Q: What does harmonic transition-state theory on RPBE//rev-vdW-DF2 give for the reaction Ir(MeCp)* + H* → Ir* + MeCpH* on Ir(211) (MeCpH: 1-methylcyclopentadiene) (remark: the saddle is only one stage's, and another may be higher; the barrier may be too low, as DFT didn't follow the whole path; DFT didn't follow the whole path)?
A: The log10 of the forward rate coefficient in s⁻¹ per surface site at 200 °C, for unit coverages of the reactants is -7.7, the log10 of the forward rate coefficient in s⁻¹ per surface site at 300 °C, for unit coverages of the reactants is -4.4, the log10 of the forward rate coefficient in s⁻¹ per surface site at 400 °C, for unit coverages of the reactants is -2.0 and the log10 of the backward rate constant in site⁻¹ s⁻¹ at 300 °C and unit coverages is 1.2.

Task: estimate the harmonic transition-state theory on r²SCAN+rVV10//rev-vdW-DF2 result for CH3N(C)CH2CNCH(a) → CH3N(C)CH2CNC(a) + H(a) on the Ni(111) facet (remark: the same calculation in rev-vdW-DF2 missed its lab check on barriers).
Answer: lg(k_fwd/s⁻¹) at 200 °C 8.7, lg(k_fwd/s⁻¹) at 300 °C 9.5, lg(k_fwd/s⁻¹) at 400 °C 10.0 and log10 of the backward rate constant in site⁻¹ s⁻¹ at 300 °C and unit coverages 7.3

Task: estimate the harmonic transition-state theory on RPBE//rev-vdW-DF2 result for the reaction Ru(EtCp)2* → Ru(EtCp)* + (EtCp)* on Ru(0001) precovered with 1.3 (EtCp) per nm² (1.59 nm² surface supercell) (remark: DFT didn't follow the whole path; may be too fast, as any rise to the separated fragments isn't counted; the reactant is unbound in this method, so this means little).
Answer: lg(k_fwd/s⁻¹) at 200 °C -2.8, lg(k_fwd/s⁻¹) at 300 °C 0.0 and lg(k_fwd/s⁻¹) at 400 °C 1.9

Q: What does harmonic transition-state theory on RPBE//rev-vdW-DF2 give for the reaction Mo(NH3)* → Mo* + NH3* on Mo/N-terminated β-Mo2N(001)?
A: The lg(k_fwd/s⁻¹) at 200 °C is 2.7, the lg(k_fwd/s⁻¹) at 300 °C is 4.3 and the lg(k_fwd/s⁻¹) at 400 °C is 5.5.

Task: estimate the harmonic transition-state theory on rev-vdW-DF2 result for the MoF5* + SiH3* → MoF4* + SiH3F* step on the (112) surface of tetragonal MoSi2 with Si termination (remark: this method missed its lab check on barriers; no saddle, as the path falls straight to the products; further bonds break past the saddle).
Answer: log10 of the forward rate coefficient in s⁻¹ per surface site at 200 °C, for unit coverages of the reactants 6.8, log10 of the forward rate coefficient in s⁻¹ per surface site at 300 °C, for unit coverages of the reactants 7.6, log10 of the forward rate coefficient in s⁻¹ per surface site at 400 °C, for unit coverages of the reactants 8.2 and log10 of the backward rate constant in site⁻¹ s⁻¹ at 300 °C and unit coverages 8.1

Task: estimate the harmonic transition-state theory on r²SCAN+rVV10//rev-vdW-DF2 result for the reaction Rh(CH3CH(CH2)CH3)Cl2* → Rh(CH3C(CH2)CH3)Cl2* + H* on Al/Rh-terminated RhAl(110) (remark: the same calculation in rev-vdW-DF2 missed its lab check on barriers; the saddle is mainly another motion than the bond's breaking; further bonds break past the saddle).
Answer: lg(k_fwd/s⁻¹) at 200 °C 10.7, lg(k_fwd/s⁻¹) at 300 °C 11.1, lg(k_fwd/s⁻¹) at 400 °C 11.4 and log10 of the backward rate constant in site⁻¹ s⁻¹ at 300 °C and unit coverages 5.0

Q: What does harmonic transition-state theory on rev-vdW-DF2 give for CH3OH* → CH2OH* + H* on Al/Sc-terminated Al3Sc(111) (remark: this method missed its lab check on barriers)?
A: The lg(k_fwd/s⁻¹) at 200 °C is -1.7, the lg(k_fwd/s⁻¹) at 300 °C is 0.7, the lg(k_fwd/s⁻¹) at 400 °C is 2.4, the log10 of the backward rate constant in site⁻¹ s⁻¹ at 300 °C and unit coverages is 1.9 and the base-10 logarithm of the reactive sticking coefficient at 300 °C is -7.6.

Task: estimate the harmonic transition-state theory on optB88-vdW//rev-vdW-DF2 result for the reaction MoCp(CO)3* → Mo(CO)3* + (Cp)* on Mo(110) (remark: the same calculation in rev-vdW-DF2 missed its lab check on barriers; DFT didn't follow the whole path).
Answer: lg(k_fwd/s⁻¹) at 200 °C -13.4, lg(k_fwd/s⁻¹) at 300 °C -8.8, lg(k_fwd/s⁻¹) at 400 °C -5.6 and log10 of the backward rate constant in site⁻¹ s⁻¹ at 300 °C and unit coverages -6.1

Q: What does harmonic transition-state theory on RPBE//rev-vdW-DF2 give for the cleavage of surface-bound AlF into adsorbed Al and F atoms on the Al-terminated (110) facet of Al3Ta?
A: The lg(k_fwd/s⁻¹) at 200 °C is 10.0, the lg(k_fwd/s⁻¹) at 300 °C is 10.4, the lg(k_fwd/s⁻¹) at 400 °C is 10.6, the log10 of the backward rate constant in site⁻¹ s⁻¹ at 300 °C and unit coverages is 10.4 and the base-10 logarithm of the reactive sticking coefficient at 300 °C is 0.0.

Task: estimate the harmonic transition-state theory on optB88-vdW//rev-vdW-DF2 result for the reaction SiCl2OCH(CH3)2* → CH3CH(CH3)O* + SiCl2* on Si-terminated C49-TiSi2(021) (axes a < c < b) (remark: the same calculation in rev-vdW-DF2 missed its lab check on barriers).
Answer: lg(k_fwd/s⁻¹) at 200 °C 7.5, lg(k_fwd/s⁻¹) at 300 °C 8.5, lg(k_fwd/s⁻¹) at 400 °C 9.3 and log10 of the backward rate constant in site⁻¹ s⁻¹ at 300 °C and unit coverages 5.2

Q: What does harmonic transition-state theory on optB88-vdW//rev-vdW-DF2 give for the reaction CH3CH(CH3)NCHCH3* → CH3CH(CH3)NCCH3* + H* on Al-terminated θ-CuAl2(001) (remark: the same calculation in rev-vdW-DF2 missed its lab check on barriers)?
A: The lg(k_fwd/s⁻¹) at 200 °C is 3.4, the lg(k_fwd/s⁻¹) at 300 °C is 5.2, the lg(k_fwd/s⁻¹) at 400 °C is 6.5, the log10 of the backward rate constant in site⁻¹ s⁻¹ at 300 °C and unit coverages is 9.5 and the base-10 logarithm of the reactive sticking coefficient at 300 °C is 0.0.

Q: What does harmonic transition-state theory on rev-vdW-DF2 give for the decomposition of adsorbed Al(CH3CH(CH2)CH3)(Me-amd) to adsorbed Al(Me-amd) and adsorbed CH3CH(CH2)CH3 on the Al/Ni-terminated (110) surface of NiAl (Me-amd: N,N'-dimethylacetamidinate) (remark: this method missed its lab check on barriers)?
A: The lg(k_fwd/s⁻¹) at 200 °C is 4.8, the lg(k_fwd/s⁻¹) at 300 °C is 6.3, the lg(k_fwd/s⁻¹) at 400 °C is 7.4 and the log10 of the backward rate constant in site⁻¹ s⁻¹ at 300 °C and unit coverages is 10.6.

Task: estimate the harmonic transition-state theory on optB88-vdW//rev-vdW-DF2 result for Si(CH3)(CHCH2)(a) → SiCHCH2(a) + CH3(a) on the copper (111) surface (remark: the same calculation in rev-vdW-DF2 missed its lab check on barriers).
Answer: lg(k_fwd/s⁻¹) at 200 °C 0.5, lg(k_fwd/s⁻¹) at 300 °C 2.8, lg(k_fwd/s⁻¹) at 400 °C 4.3 and log10 of the backward rate constant in site⁻¹ s⁻¹ at 300 °C and unit coverages 9.8

Task: estimate the harmonic transition-state theory on RPBE//rev-vdW-DF2 result for the reaction Al(CH3CH(CH2)CH3)* + H* → Al* + CH3CH(CH3)CH3* on Al-terminated γ-TiAl(110).
Answer: log10 of the forward rate coefficient in s⁻¹ per surface site at 200 °C, for unit coverages of the reactants -9.6, log10 of the forward rate coefficient in s⁻¹ per surface site at 300 °C, for unit coverages of the reactants -5.6, log10 of the forward rate coefficient in s⁻¹ per surface site at 400 °C, for unit coverages of the reactants -2.8 and log10 of the backward rate constant in site⁻¹ s⁻¹ at 300 °C and unit coverages -0.2

Task: estimate the harmonic transition-state theory on rev-vdW-DF2 result for the reaction CH2N* → CH2* + N* on Ni-terminated δ-Ni2Si(100) (axes b < a < c) (remark: this method missed its lab check on barriers).
Answer: lg(k_fwd/s⁻¹) at 200 °C -2.0, lg(k_fwd/s⁻¹) at 300 °C 0.5, lg(k_fwd/s⁻¹) at 400 °C 2.2 and log10 of the backward rate constant in site⁻¹ s⁻¹ at 300 °C and unit coverages 5.1

Q: What does harmonic transition-state theory on rev-vdW-DF2 give for Rh(111): cyclo[C(CHCH2)CHCHCHCH]* → cyclo[C(CHCH)CHCHCHCH]* + H* (remark: this method missed its lab check on barriers)?
A: The lg(k_fwd/s⁻¹) at 200 °C is 8.7, the lg(k_fwd/s⁻¹) at 300 °C is 9.5, the lg(k_fwd/s⁻¹) at 400 °C is 10.0 and the log10 of the backward rate constant in site⁻¹ s⁻¹ at 300 °C and unit coverages is 8.3.

Q: What does harmonic transition-state theory on r²SCAN+rVV10//rev-vdW-DF2 give for *SiIN(CH3)2 → *N(CH3)2 + *SiI on the Si-terminated (10-12) facet of NbSi2 (remark: the same calculation in rev-vdW-DF2 missed its lab check on barriers)?
A: The lg(k_fwd/s⁻¹) at 200 °C is 9.6, the lg(k_fwd/s⁻¹) at 300 °C is 10.2 and the lg(k_fwd/s⁻¹) at 400 °C is 10.7.

Q: What does harmonic transition-state theory on RPBE//rev-vdW-DF2 give for I abstraction from SiIN(C(CH3)(NCH3))(CH3)* by the Si-terminated CoSi2(111) surface to give SiN(C(CH3)(NCH3))(CH3)* and I*?
A: The lg(k_fwd/s⁻¹) at 200 °C is 5.5, the lg(k_fwd/s⁻¹) at 300 °C is 6.8, the lg(k_fwd/s⁻¹) at 400 °C is 7.7 and the log10 of the backward rate constant in site⁻¹ s⁻¹ at 300 °C and unit coverages is 0.3.

Q: What does harmonic transition-state theory on r²SCAN+rVV10//rev-vdW-DF2 give for the reaction Ta(CH3)3(NH2)Cl2* + H* → Ta(CH3)2(NH2)Cl2* + CH4* on N-terminated ε-TaN(10-11) (remark: the same calculation in rev-vdW-DF2 missed its lab check on barriers; a bond is so stretched that an adsorbate may be little more than its pieces; a pose with a barely broken bond is lower; the barrier may be far too high, as the path may not begin at the reactant's lowest pose; the path may not begin at the reactant's pose)?
A: The log10 of the forward rate coefficient in s⁻¹ per surface site at 200 °C, for unit coverages of the reactants is -2.2, the log10 of the forward rate coefficient in s⁻¹ per surface site at 300 °C, for unit coverages of the reactants is 0.6 and the log10 of the forward rate coefficient in s⁻¹ per surface site at 400 °C, for unit coverages of the reactants is 2.5.

Task: estimate the harmonic transition-state theory on RPBE//rev-vdW-DF2 result for the reaction SiH3* → SiH2* + H* on Ru/Si-terminated CsCl-type RuSi(110).
Answer: lg(k_fwd/s⁻¹) at 200 °C 7.2, lg(k_fwd/s⁻¹) at 300 °C 8.3, lg(k_fwd/s⁻¹) at 400 °C 9.2 and log10 of the backward rate constant in site⁻¹ s⁻¹ at 300 °C and unit coverages 10.4

Task: estimate the harmonic transition-state theory on RPBE//rev-vdW-DF2 result for the reaction SiH2OC(CH3)(CHC(CH3)(O))* → acac* + SiH2* on Si-terminated IrSi(011) (axes b < a < c) (acac: acetylacetonate) (remark: the saddle is mainly another motion than the bond's breaking).
Answer: lg(k_fwd/s⁻¹) at 200 °C 3.7, lg(k_fwd/s⁻¹) at 300 °C 5.6, lg(k_fwd/s⁻¹) at 400 °C 7.0 and log10 of the backward rate constant in site⁻¹ s⁻¹ at 300 °C and unit coverages 12.1

Q: What does harmonic transition-state theory on optB88-vdW//rev-vdW-DF2 give for the reaction W((CH3)3CN)2(N(CH3)2)2* + O* → W((CH3)3CN)2(CH3NCH2)(N(CH3)2)* + OH* on W(110) (remark: the same calculation in rev-vdW-DF2 missed its lab check on barriers)?
A: The log10 of the forward rate coefficient in s⁻¹ per surface site at 200 °C, for unit coverages of the reactants is -5.1, the log10 of the forward rate coefficient in s⁻¹ per surface site at 300 °C, for unit coverages of the reactants is -2.0, the log10 of the forward rate coefficient in s⁻¹ per surface site at 400 °C, for unit coverages of the reactants is 0.2 and the log10 of the backward rate constant in site⁻¹ s⁻¹ at 300 °C and unit coverages is 0.3.

Q: What does harmonic transition-state theory on rev-vdW-DF2 give for the reaction CH3CCHCCH* → CH3CCH* + CHC* on Si-terminated NiSi2(111) (remark: this method missed its lab check on barriers)?
A: The lg(k_fwd/s⁻¹) at 200 °C is -6.1, the lg(k_fwd/s⁻¹) at 300 °C is -2.6, the lg(k_fwd/s⁻¹) at 400 °C is -0.1 and the log10 of the backward rate constant in site⁻¹ s⁻¹ at 300 °C and unit coverages is 8.2.

Task: estimate the harmonic transition-state theory on r²SCAN+rVV10//rev-vdW-DF2 result for the bond scission of adsorbed SiCl2N(CH3)2 that gives N(CH3)2* and SiCl2* on Si-terminated WSi2(112) with the tetragonal crystal structure (remark: the same calculation in rev-vdW-DF2 missed its lab check on barriers).
Answer: lg(k_fwd/s⁻¹) at 200 °C 9.0, lg(k_fwd/s⁻¹) at 300 °C 9.7, lg(k_fwd/s⁻¹) at 400 °C 10.2 and log10 of the backward rate constant in site⁻¹ s⁻¹ at 300 °C and unit coverages 9.3

Q: What does harmonic transition-state theory on RPBE//rev-vdW-DF2 give for the reaction N(CH3)2* → CH3NCH2* + H* on Si-terminated PtSi(011) (axes b < a < c)?
A: The lg(k_fwd/s⁻¹) at 200 °C is 4.2, the lg(k_fwd/s⁻¹) at 300 °C is 5.5, the lg(k_fwd/s⁻¹) at 400 °C is 6.5 and the log10 of the backward rate constant in site⁻¹ s⁻¹ at 300 °C and unit coverages is 5.6.

Q: What does harmonic transition-state theory on optB88-vdW//rev-vdW-DF2 give for the reaction BH2* → BH* + H* on Co(0001) (remark: the same calculation in rev-vdW-DF2 missed its lab check on barriers)?
A: The lg(k_fwd/s⁻¹) at 200 °C is 12.2, the lg(k_fwd/s⁻¹) at 300 °C is 12.4, the lg(k_fwd/s⁻¹) at 400 °C is 12.6 and the log10 of the backward rate constant in site⁻¹ s⁻¹ at 300 °C and unit coverages is 11.7.

Q: What does harmonic transition-state theory on rev-vdW-DF2 give for the NH3(a) + I(a) → NH2(a) + HI(a) step at the silicon-terminated (011) plane of the MnP-type phase of RhSi (indexed with b < a < c) (remark: this method missed its lab check on barriers)?
A: The log10 of the forward rate coefficient in s⁻¹ per surface site at 200 °C, for unit coverages of the reactants is 0.2, the log10 of the forward rate coefficient in s⁻¹ per surface site at 300 °C, for unit coverages of the reactants is 2.6, the log10 of the forward rate coefficient in s⁻¹ per surface site at 400 °C, for unit coverages of the reactants is 4.3 and the log10 of the backward rate constant in site⁻¹ s⁻¹ at 300 °C and unit coverages is 11.4.

Q: What does harmonic transition-state theory on rev-vdW-DF2 give for *Al(CH3)2Cl → *Al(CH3)2 + *Cl on Al3Ti(110) (Al-terminated) (remark: this method missed its lab check on barriers; an adsorbate has partly split; only an estimate, as no saddle converged)?
A: The lg(k_fwd/s⁻¹) at 200 °C is 13.0, the lg(k_fwd/s⁻¹) at 300 °C is 12.9 and the lg(k_fwd/s⁻¹) at 400 °C is 12.8.

Q: What does harmonic transition-state theory on r²SCAN+rVV10//rev-vdW-DF2 give for the loss of fluorine from Al(N(CH3)2)2F* to form Al(N(CH3)2)2* and F* on aluminum-terminated RuAl(100) (remark: the same calculation in rev-vdW-DF2 missed its lab check on barriers)?
A: The lg(k_fwd/s⁻¹) at 200 °C is -1.5, the lg(k_fwd/s⁻¹) at 300 °C is 1.1, the lg(k_fwd/s⁻¹) at 400 °C is 2.9, the log10 of the backward rate constant in site⁻¹ s⁻¹ at 300 °C and unit coverages is 10.4 and the base-10 logarithm of the reactive sticking coefficient at 300 °C is 0.0.

Task: estimate the harmonic transition-state theory on RPBE//rev-vdW-DF2 result for the reaction Al(EtCp)I* → Al(EtCp)* + I* on Al/Ir-terminated IrAl(110) (remark: the barrier may be far too high, as the path may not begin at the reactant's lowest pose; no saddle, as the path falls straight to the products).
Answer: lg(k_fwd/s⁻¹) at 200 °C 13.0, lg(k_fwd/s⁻¹) at 300 °C 13.1, lg(k_fwd/s⁻¹) at 400 °C 13.1 and log10 of the backward rate constant in site⁻¹ s⁻¹ at 300 °C and unit coverages 5.2